- YWN₃ [Pmc2₁], (0 1 0) face, 11.8 Å film: HISS (remark: doubtful: it includes the strain energy of another functional's geometry) surface energy 1.08 J/m2
- Pt3Ni7 [C2/m], (100) surface, 12.8 Å film: MEAM (force field) surface energy 2.19 J/m2
- Mo₃IrPt₂ [P2/m], (1 0 0) face, 9.7 Å film: MACE-MPA-0 (machine-learned potential) surface energy 2.35 J/m2
- PdAgSn₄ [P4/mmm], (1 0 1) face, 11.4 Å film: DFT (r2SCAN) surface energy 0.51 J/m2
- Na₂Li₂PbSb₂ [R-3m], (10-11) face, 8.4 Å film: HISS+SOC (remark: doubtful: it includes the strain energy of another functional's geometry) surface energy 0.45 J/m2
- Ca₃CuN₂O [P4/mmm], (1 1 0) face, 12.3 Å film: r2SCAN+rVV10 surface energy 0.89 J/m2
- Ta₂RuNiSi₂ [R3m], (11-20) face, 10.2 Å film: optB86b-vdW (remark: doubtful: it includes the strain energy of another functional's geometry) surface energy 2.67 J/m2
- L21 TiRu₂Si, (1 1 0) face, 10.5 Å film: r2SCAN+SOC surface energy 2.70 J/m2
- LaAg2Zn [R-3m], (11-20) surface, 4.6 Å film: DFT (r2SCAN) surface energy 0.93 J/m2
- NiAs-type aluminium phosphide [P6₃/mmc], (10-10) face, 18.6 Å film: r2SCAN+rVV10 (remark: doubtful: it includes the strain energy of another functional's geometry) surface energy 1.37 J/m2
- AuCu₃Al₂ [I4₁/amd], (0 0 1) face, 23.0 Å film: HSE12s (remark: doubtful: it includes the strain energy of another functional's geometry) surface energy 1.56 J/m2
- Rb₂CaZn₂Se₄ [C2/m], (0 1 0) face, 8.2 Å film: SevenNet-l3i5 (machine-learned potential) surface energy 0.39 J/m2
- ScAgSe₂ [P2₁2₁2₁], (0 0 1) face, 13.1 Å film: DFT (r2SCAN) surface energy 0.47 J/m2
- ordered Hf₁.₅Ti₀.₅BiP [P3m1], (11-20) face, 3.8 Å film: GAM (remark: doubtful: it includes the strain energy of another functional's geometry) surface energy 0.80 J/m2
- Mg₅Pd [P4/mmm], (1 0 1) face, 12.4 Å film: SG4 (remark: doubtful: it includes the strain energy of another functional's geometry) surface energy 0.98 J/m2
- ordered Sb₂Se₁.₅Te₁.₅ [Immm], (0 0 1) face, 10.8 Å film: HSEsol (remark: doubtful: it includes the strain energy of another functional's geometry) surface energy 0.15 J/m2
- AgGa3Al [P63mc], (10-10) surface, 10.2 Å film: DFT (r2SCAN) (remark: doubtful: it includes the strain energy of another functional's geometry) surface energy 0.65 J/m2
- ZnTe (zinc telluride) [Pmmn], (1 0 0) face, 8.6 Å film: hybrid DFT (HSE06) (remark: doubtful: it includes the strain energy of another functional's geometry) surface energy 0.23 J/m2; vs experiment: ZnTe (F-43m): surface energy = 0.56 J/m² ((110) face, fracture energy, fracture experiments)
- Co₂Pt₃Ni₄ [C2/m], (0 0 1) face, 11.1 Å film: PET-OMat-S (machine-learned potential) surface energy 2.10 J/m2
- NiAu₂Sn₄ [C2/m], (0 0 1) face, 5.8 Å film: DFT (r2SCAN) surface energy 0.75 J/m2
- Ir₂PdNi [R-3m], (11-20) face, 8.1 Å film: MACE-MPA-0 (machine-learned potential) surface energy 2.30 J/m2
- V₅GaGe₂ [I4/mcm], (1 0 1) face, 6.4 Å film: PET-MAD-S 1.6 (machine-learned potential) surface energy 2.29 J/m2
- ordered PbS₀.₄Se₀.₂Te₀.₄ [Imm2], (0 1 0) face, 6.2 Å film: SevenNet-0 (machine-learned potential) surface energy 0.08 J/m2
- Ga₃Al₂N₂Sb₃ [Cm], (0 1 0) face, 5.7 Å film: vdW-DF3-opt2 (remark: doubtful: it includes the strain energy of another functional's geometry) surface energy 0.41 J/m2